- reaction SiH₄* + Cl* → SiH₃* + HCl* on Si-terminated tetragonal WSi₂(112) precovered with 8.0 Cl per nm², 1.24 nm² surface supercell: RPBE//rev-vdW-DF2 (remark: the surface itself rearranges; the layer rearranges into a lower form than its reference; the layer has a lower arrangement that the search missed; the barrier may be too high, as the path starts above the reactants' lowest state; the layer rearranges into a higher form than its reference, and a lower one may exist; may include a further rebuilding of the surface) activation barrier with respect to the separately adsorbed reactants 2.77 eV
- MoP in P6̄m2, no. 187, vacancy-mediated Zn diffusion, substitutional on the P site, paired with V_P: optB86b-vdW on r2SCAN geometries (remark: not checked against measurements) vacancy–solute binding energy, positive for attraction -0.01 eV
- clean GaP(110) slab, etch step (*F)(*PH)GaF2 → the surface without it + GaF3(g) (GaF3 leaving; once the site has reacted with 3 HF), surface unit cell of 1.25 nm²: rev-vdW-DF2//r2SCAN+rVV10 (remark: not checked against measurements; it's only for a move to another site; the saddle may be that of another motion) ΔE‡ 0.55 eV, energy barrier of the back reaction from the adsorbed products 0.50 eV, largest cumulative energy rise from any state to a later one on the reaction and desorption pathway 1.87 eV
- Sc at the Σ9 (114)[11̄0] symmetric tilt boundary in body-centred cubic Mo, dopant on Mo site, 2.37 dopant atoms/nm²: LAK + Landauer transport (remark: the same calculation in r2SCAN missed its lab check on pure metals' clean boundaries; may not be converged) excess specific resistance relative to the clean boundary -0.005 fΩ m², area-normalized resistance 0.954 fΩ m², mean probability of electron backscattering at the interface 53.0 %, Landauer conductance per unit area 0.5560 ×10¹⁵ S/m²
- hexagonal GaN, interstitial F atom paired with Be incorporated on the Ga sublattice, charge 0, C1 symmetry, local vibrational mode: the highest of 5: PBEsol at r2SCAN's lattice (remark: may lie within the host's longitudinal optical band) ν_harm 743 cm-1
- amorphous Ga-Zn-O with Ga:Zn = 2:1, Ga atom (with a share of the trapped electrons; neighbours O at 1.85, 1.85 and 1.89 Å; nearest metal Ga at 2.38 Å; 4.75 Å from the defect) at interstitial H (charge -1; as a hydroxyl; nearest metals Ga at 2.4 Å, Zn at 2.5 Å, Ga at 2.7 Å, Zn at 2.8 Å and Ga at 2.9 Å): DFT-r2SCAN (remark: a learned potential made the glass; metals trap two of the electrons; includes a lasting rearrangement of the glass) Δn_s in the atomic sphere relative to the same atom without the defect 0.09
- SiH₃Cl* ⟶ SiH₂Cl* + H* on a 3.4 nm⁻² EtCp-precovered, Si-terminated CoSi₂(111) surface, 1.49 nm² surface supercell: RPBE//rev-vdW-DF2 (remark: the layer has a lower arrangement that the search missed; DFT didn't follow the whole path) transition-state energy referenced to the vapor-phase reactant 2.16 eV
- α-cristobalite SiO2(101) with 4.9 single silanols per nm², reaction O-AlMe(OiPr)* + OH → O-Al(OH)(OiPr)* + Me (ligand's substitution by a radical; following O-H* + AlMe2(OiPr) → O-AlMe(OiPr)* + CH4; the grafted Al is bonded to one O and one OH of the surface), 1.63 nm² cell: r2SCAN+rVV10 zero-point energy correction to the reaction energy from the separated reactants to the separated products -0.02 eV
- rock-salt PbSe, Cl incorporated on the Se sublattice, atoms exchanged with reservoirs of the pure elements: r2SCAN+rVV10 with HSE06 band edges (remark: not checked against measurements) formation energy (E_F = E_g/2) -0.91 eV, ground-state defect charge for E_F − E_V = E_g/2 1 e
- amorphous indium gallium zinc oxide with an atomic ratio of In:Ga:Zn = 1:2:1, O atom (bonded to 1 In and 2 Ga at 1.86 to 2.19 Å), quenched structure 8, no defects: r2SCAN with semicore states (remark: such values missed their lab check; a learned potential made the glass) ¹⁷O quadrupole coupling constant (C_Q) 5.26 MHz
- polar orthorhombic (Pca21) ZrO2 with Sc on 6.25% of the cation sites and W on 3.12% of the cation sites, stress-free, one quasi-random Zr29Sc2WO64 cell: r2SCAN+rVV10 (remark: not checked against measurements) mean electronic dielectric constant 5.10
- gaseous P4, name: tetraphosphorus: binary-encounter-Bethe (BEB) theory on Hartree-Fock orbitals with an ωB97M-V threshold (remark: this method missed its lab check) maximum total electron ionization cross section σ_max 14.5 Å²
- N-incorporated SiO₂ on Si(001), O atom (bonded to 1 P at 1.63 Å and 1 Si at 1.64 Å with an angle of 135°; bonded to the added P; 5.6 Å into the amorphous SiO2 from the other interface) at a Si dangling bond (backed by three O) with P in place of the Si (charge 0; 5.9 Å into the amorphous SiO2 from the interface) in a stack: HSE06 ΔSCF (remark: atoms' shifts narrowly missed their lab check; one small model of the interface) O 1s core-level shift with respect to the mean binding energy in the interior of a-SiO₂ without the defect 0.08 eV
- hydroxylated bixbyite Y₂O₃(111) surface with 3.1 bridging OH groups per nm², C atom (in C2H3O2; bonded to 2 O and C) of reacted acetic acid (split into C2H3O2 (on Y) and H (on O)), adsorption density 0.52 nm⁻²: r2SCAN on r2SCAN+rVV10 geometries (remark: other products may be lower) ground-state Bader charge of C 1.67 e
- sapphire (Al₂O₃), Tc incorporated on the Al sublattice, spin-1/2 center with charge -1 and roughly C3 symmetry: PBEsol on HSE06 geometries N↑ − N↓ summed over all Al atoms 0.02 electrons, N↑ − N↓ summed over all O atoms 0.19 electrons, N↑ − N↓ summed over all Tc atoms 0.79 electrons
- interstitial O near the interface of amorphous Al2O3 on amorphous SiO2, 5.5 Å into the amorphous Al2O3 from interface 2, bonded to 1 O at charge +2, bonded to 2 Al at charge -2: HISS (remark: one site in one model; a metastable level in HSE06; the defect moves or rebonds away from this site; not converged with the cell's size; its depth differs with its charge; the same calculation in HSE06 missed its lab check) (-1/-2) charge transition level above the VBM of amorphous Al₂O₃ 2.49 eV
- non-crystalline Ni₃₆Al₂₄C₄₀, simulated melt quench, clamped nuclei: r2SCAN + Kubo-Greenwood on PBEsol geometries (remark: this method missed its lab check on glasses; some light atoms bonded to each other; not fully relaxed; a learned potential made the glass) ρ_0 298 micro-ohm cm
- TaN in P6̄m2, no. 187, vacancy-mediated Sn diffusion, substitutional on the N site, paired with V_N: DFT-r2SCAN (remark: a structure wasn't relaxed in its final electronic state) net atomic charge of Sn from Bader analysis, lowest-energy state -0.72 e, magnetic moment of the tin atom in the minimum-energy configuration 0 μB, ΔV_rel (ground state) 21.1 Å^3, shortest Sn-Ta distance in the lowest-energy state 2.42 Å, shortest Sn-N distance in the lowest-energy state 2.94 Å
- clean Rh(111), band of the C-H stretch of CH3 bonded to two Rh (the lower in wavenumber of 2 such; one mode per cell) at the reacting site after the step OMe* → O* + CH3* (earlier: OMe is adsorbed alone), 1.0 nm² supercell: DFT-PBEsol (remark: such values missed their lab check in r2SCAN+rVV10; the product may have lower forms) ν̃_harm 2305 cm-1
- amorphous Ga-Zn-O with Ga:Zn = 5:1, O atom (bonded to 2 Ga and 1 Zn at 1.83 to 2.03 Å), quenched structure 6, no defects: r2SCAN with semicore states (remark: such values missed their lab check; a learned potential made the glass) ¹⁷O quadrupole coupling constant (C_Q) 4.00 MHz
- reaction Ru(CH2CHCH2)2(cod)* → Ru(CH2CHCH2)(cod)* + CH2CHCH2* on Ru(0001) precovered with 10.1 H per nm², 1.59 nm² cell, cod: 1,5-cyclooctadiene: harmonic transition-state theory on RPBE//rev-vdW-DF2 (remark: the search may have missed a lower arrangement of the layer; may be too fast, as any rise to the separated fragments isn't counted; the reactant is unbound in this method, so this means little) log10 k_fwd (s⁻¹) at 200 °C 7.4, log10 k_fwd (s⁻¹) at 300 °C 8.3, log10 k_fwd (s⁻¹) at 400 °C 9.0
- O vacancy with added 2 H near the interface of amorphous Al2O3 on SnO(001), within SnO, 2.7 Å from interface no. 1: HISS (remark: one site in one model; the passivant doesn't stay bonded at the defect; includes a wider rearrangement of the stack; the same calculation in HSE06 missed its lab check) (+3/+2) charge transition level above the VBM of SnO 0.29 eV
- orthorhombic PbZrO₃, interstitial As atom, optimal growth conditions for doping, As at -0.07 eV on a chemical-potential scale where the pure element is 0: r2SCAN with HSE06 band edges (remark: a lower state may be missing; not checked against measurements) defect formation energy of the -2 charge state for E_F at the valence band edge 9.75 eV, defect formation energy of the -3 charge state for E_F at the valence band edge 12.07 eV, formation energy (E_F = E_g/2) 3.06 eV
- amorphous In-Zn-O with In:Zn = 1:3, O atom (bonded to 1 In and 3 Zn; 3.34 Å from the defect) at interstitial H (charge -1; as a hydroxyl; nearest metals Zn at 2.5 Å, In at 2.5 Å, Zn at 2.6 Å, In at 2.7 Å and Zn at 2.7 Å): DFT-r2SCAN (remark: such values missed their lab check; a learned potential made the glass; it may ionize in a larger cell; metals trap two of the electrons, and in HSE06 such forms are almost never as stable as charge +1) ¹⁷O quadrupole coupling constant (C_Q) 3.41 MHz, quadrupolar asymmetry parameter η_Q 0.20